DFT results

Er2SrO4 (Pnma, No. 62), (100) surface plane, half a layer of Sr termination above O, from the bulk band edges / r²SCAN (remark: 4f levels left out) / ionisation energy 3.7 eV
Zn2HgTe3 (Cc, No. 9), (101) surface plane, Te termination above HgZn2Te, from the bulk band edges / r2SCAN+rVV10 / ionisation energy 5.2 eV
melilite-type CoCa2Si2O7, (100) surface plane, O termination above Ca, from the bulk band edges / HSE06 / ionisation energy 6.7 eV
BiAuCl6 (P-1), (101) surface, ending in Cl (out of 4 Cl) over Cl, Cl, 3 Cl (out of 4 Cl) and Cl, from the bulk band edges / HSE06 / ionisation energy 8.9 eV
Sr2Fe3O3Se2 (Pbam), (100) surface, ending in O over Fe and SrSe, from the bulk band edges / HSE06 / ionisation energy 5.0 eV
Ta6Mg3O11 (P-3m1, No. 164), (10-10) surface plane, half a layer of O termination above MgO, from the bulk band edges / HSE06 / ionisation energy 4.2 eV
MgCuLaS3 (P21/m, No. 11), (101) surface plane, S termination above Mg, from the bulk band edges / HSE06 / ionisation energy 5.8 eV
BiCuSF2 (Cmcm), (130) surface, ending in S over Bi, from the bulk band edges / HSE06 / ionisation energy 6.2 eV
AsPO5 (P212121, No. 19), (010) surface plane, O termination above O and As, from the bulk band edges / r²SCAN / ionisation energy 10.1 eV
cubic perovskite cesium cadmium fluoride (Pm-3m, No. 221), (210) surface plane, F (out of CdF2) termination above Cs (out of CsF) and CdF2, from the bulk band edges / r²SCAN / ionisation energy 7.1 eV
Ga2ZnGeN4 (I-42m, No. 121), (101) surface plane, half a layer of Zn termination above N, from the bulk band edges / HSE06 / ionisation energy 6.3 eV
Ti8SrBa7O24 (I4mm, No. 107), (100) surface plane, Ba7SrO8 termination above Ti8O16, from the bulk band edges / r²SCAN / ionisation energy 3.0 eV
Ge3Te2Se (P3m1, No. 156), (10-10) surface plane, GeTe termination above GeTe, from the bulk band edges / HSE06 / ionisation energy 4.7 eV
MoLa3N5 (I4/mcm, No. 140), (101) surface plane, half a layer of N termination above La, from the bulk band edges / r²SCAN / ionisation energy 3.9 eV
Sn5SrBa4O15 (P4/mmm, No. 123), (001) surface plane, SnO2 termination above SrO, from the bulk band edges / r²SCAN / ionisation energy 5.6 eV
Y3AsO6 (Cmc21), (010) surface, ending in As over 2 O, O and 2 Y, from the bulk band edges / HSE06 / ionisation energy 4.8 eV
MgSrBaAsP (Cmc21, No. 36), (100) surface plane, MgSrBaAsP termination above MgSrBaAsP, from the bulk band edges / r2SCAN+rVV10 / ionisation energy 3.7 eV
half-Heusler YPdSb (F-43m), (111) surface, ending in half a plane of Y over Pd, from the bulk band edges / r²SCAN / ionisation energy 2.3 eV
Y3VO5(OH)3 (P21/m), (12-1) surface, ending in H (out of O3H2) over OH, O3H (out of O3H2) and VO, from the bulk band edges / r2SCAN+U / ionisation energy 4.0 eV
V9S8 (P1, No. 1), (001) surface plane, V2S2 termination above S, from the bulk band edges / r²SCAN / ionisation energy 4.0 eV
C10H14N2O8P2Zn2 (P21/c, No. 14), (10-1) surface plane, H termination above O (out of HO2), 2 H, half a layer of H and HO2, from the bulk band edges / HSE06 / ionisation energy 7.3 eV
yttrium oxysulfate (C2/c, No. 15), (001) surface plane, Y termination above O, from the bulk band edges / r²SCAN / ionisation energy 5.7 eV
yttrium diselenide (P21/c, No. 14), (001) surface plane, YSe2 termination above YSe2, from the bulk band edges / r²SCAN / ionisation energy 4.7 eV
InNaS2 (R-3m, No. 166), (01-12) surface plane, S termination above NaIn, from the bulk band edges / r²SCAN / ionisation energy 6.9 eV